[DFT-PBEsol] Ta2Ti3Ge (R-3m): bulk resistivity × MFP, basal plane = 13.69 10⁻¹⁶ Ω m², c-axis resistivity–mean free path product = 14.57 10⁻¹⁶ Ω m², VRH Poisson's ratio = 0.362, longitudinal sound velocity vl (polycrystalline) = 4.674 km s⁻¹, transverse acoustic velocity vT in polycrystalline form = 2.172 km s⁻¹, Debye temperature ΘD from the average sound velocity = 288.1 K
[DFT-r2SCAN] ScLa (P-6m2): bulk resistivity × MFP, basal plane = 16.28 10⁻¹⁶ Ω m², c-axis resistivity–mean free path product = 16.69 10⁻¹⁶ Ω m²
[DFT-PBEsol] MoRh2 (P6_3/mmc): bulk resistivity × MFP, basal plane = 10.06 10⁻¹⁶ Ω m², c-axis resistivity–mean free path product = 12.23 10⁻¹⁶ Ω m², VRH Poisson's ratio = 0.366, longitudinal sound velocity vl (polycrystalline) = 5.843 km s⁻¹, transverse acoustic velocity vT in polycrystalline form = 2.686 km s⁻¹, Debye temperature ΘD from the average sound velocity = 371.3 K
[DFT-PBEsol] Sc4HfCu (P4/mmm): bulk resistivity × MFP, basal plane = 12.35 10⁻¹⁶ Ω m², c-axis resistivity–mean free path product = 18.43 10⁻¹⁶ Ω m², VRH Poisson's ratio = 0.272, longitudinal sound velocity vl (polycrystalline) = 4.646 km s⁻¹, transverse acoustic velocity vT in polycrystalline form = 2.600 km s⁻¹, Debye temperature ΘD from the average sound velocity = 312.4 K
[DFT-PBEsol] Pd5Zn (P-62m): bulk resistivity × MFP, basal plane = 10.63 10⁻¹⁶ Ω m², c-axis resistivity–mean free path product = 17.76 10⁻¹⁶ Ω m², VRH Poisson's ratio = 0.374, longitudinal sound velocity vl (polycrystalline) = 4.745 km s⁻¹, transverse acoustic velocity vT in polycrystalline form = 2.126 km s⁻¹, Debye temperature ΘD from the average sound velocity = 293.7 K
[r2SCAN+rVV10] SiAs (I4mm): bulk resistivity × MFP, basal plane = 8.145 10⁻¹⁶ Ω m², c-axis resistivity–mean free path product = 64.44 10⁻¹⁶ Ω m²
[DFT-r2SCAN] TaNbPdNi (P4mm): bulk resistivity × MFP, basal plane = 10.69 10⁻¹⁶ Ω m², c-axis resistivity–mean free path product = 18.00 10⁻¹⁶ Ω m²
[DFT-r2SCAN] BaPdNiSi (R3m): bulk resistivity × MFP, basal plane = 8.013 10⁻¹⁶ Ω m², c-axis resistivity–mean free path product = 64.18 10⁻¹⁶ Ω m²
[DFT-PBEsol] Ti2MoCu (P4/mmm): bulk resistivity × MFP, basal plane = 8.104 10⁻¹⁶ Ω m², c-axis resistivity–mean free path product = 9.516 10⁻¹⁶ Ω m², VRH Poisson's ratio = 0.363, longitudinal sound velocity vl (polycrystalline) = 5.532 km s⁻¹, transverse acoustic velocity vT in polycrystalline form = 2.567 km s⁻¹, Debye temperature ΘD from the average sound velocity = 351.3 K
[GAM] Si3C (P3m1), at 20 GPa: bulk resistivity × MFP, basal plane = 7.230 10⁻¹⁶ Ω m², c-axis resistivity–mean free path product = 8.034 10⁻¹⁶ Ω m²
[DFT-PBEsol] TaW2Mo2 (I4/mmm): bulk resistivity × MFP, basal plane = 10.57 10⁻¹⁶ Ω m², c-axis resistivity–mean free path product = 12.00 10⁻¹⁶ Ω m², VRH Poisson's ratio = 0.299, longitudinal sound velocity vl (polycrystalline) = 5.434 km s⁻¹, transverse acoustic velocity vT in polycrystalline form = 2.908 km s⁻¹, Debye temperature ΘD from the average sound velocity = 384.6 K
[DFT-r2SCAN] PtPd (P-6m2): bulk resistivity × MFP, basal plane = 4.023 10⁻¹⁶ Ω m², c-axis resistivity–mean free path product = 10.96 10⁻¹⁶ Ω m²
[DFT-PBEsol] Lu3GeS2 (P-3m1): bulk resistivity × MFP, basal plane = 17.78 10⁻¹⁶ Ω m², c-axis resistivity–mean free path product = 25.92 10⁻¹⁶ Ω m², VRH Poisson's ratio = 0.240, longitudinal sound velocity vl (polycrystalline) = 4.191 km s⁻¹, transverse acoustic velocity vT in polycrystalline form = 2.452 km s⁻¹, Debye temperature ΘD from the average sound velocity = 297.3 K
[DFT-PBEsol] SrAuCuSi2 (I-4m2): bulk resistivity × MFP, basal plane = 15.26 10⁻¹⁶ Ω m², c-axis resistivity–mean free path product = 10.97 10⁻¹⁶ Ω m², VRH Poisson's ratio = 0.268, longitudinal sound velocity vl (polycrystalline) = 4.782 km s⁻¹, transverse acoustic velocity vT in polycrystalline form = 2.693 km s⁻¹, Debye temperature ΘD from the average sound velocity = 339.6 K
[DFT-PBEsol] CaScB4 (P6/mmm): bulk resistivity × MFP, basal plane = 13.26 10⁻¹⁶ Ω m², c-axis resistivity–mean free path product = 96.21 10⁻¹⁶ Ω m², VRH Poisson's ratio = 0.138, longitudinal sound velocity vl (polycrystalline) = 10.51 km s⁻¹, transverse acoustic velocity vT in polycrystalline form = 6.813 km s⁻¹, Debye temperature ΘD from the average sound velocity = 1006 K
[DFT-r2SCAN] CaLaS2 (R-3m): bulk resistivity × MFP, basal plane = 17.05 10⁻¹⁶ Ω m², c-axis resistivity–mean free path product = 24.84 10⁻¹⁶ Ω m²